First-principles data

W2Ni3B in P63/mmc by DFT (r2SCAN) => shear modulus 123 GPa, Young's modulus of elasticity 324 GPa
Ho3Al10 in Immm by DFT-PBE => shear modulus 55.3 GPa, Young's modulus of elasticity 134 GPa